Q: What does GLLB-SC give for a 2D sheet of In2GaSb3Se9 (remark: doubtful)?
A: The electron band mass is 0.35 m₀.

Q: What does GFN1-xTB (tight binding) give for HfTi3S8 (space group Cm) (remark: doubtful: it relaxed to a cell whose proportions differ from the given one's by over 8%)?
A: The electron band mass is 2.89 m₀.